Computed values

* the gas-phase reaction Sc(N(CH3)2)3 → Sc(N(CH3)2)2(CH3N) + CH3: ωB97M-V//PBE0-D3(BJ) (remark: not checked against measurements) ΔHr(T = 298 K) 335.5 kJ mol⁻¹
* clean tungsten (110) surface, reaction CoCp(CO)2 → Co(C5H5)(CO)* + CO* (CoCp(CO)2 = dicarbonyl(cyclopentadienyl)cobalt), lateral cell area: 1.13 nm²: optB88-vdW//r²SCAN+rVV10 (remark: not checked against measurements) reaction energy to the adsorbed products relative to the separated reactants (annealed surface) -4.57 eV
* hexagonal TaSi₂ (P6₂22), off-center O on the Si site: PBEsol + defect scattering theory (remark: not checked against measurements; another form has nearly the same energy) isotropic average of the dilute-limit defect resistivity per at.% 49.4 μΩ cm per at.%
* MgO, Gd dopant on a Mg site: DD-RSH-CAM (remark: this method missed its lab check on levels) 0–0 transition energy for hole capture starting from charge state 0 8.30 eV, lattice relaxation energy for hole capture by the 0 charge state 1.21 eV, average vibrational quantum for hole capture by a center of charge 0 83 meV, HR factor S, lower limit (h⁺ capture, charge state 0) 14.5, classical nonradiative hole-trapping barrier (defect charge 0 before capture) 10.39 eV, Eem (radiative h⁺ capture, initial charge 0) 7.09 eV